At the LDA level, CdCl2 (cadmium chloride) (R-3m, rhombohedral) (remark: doubtful) shows a hole mass (harmonic mean over directions) of 1.245 m_e.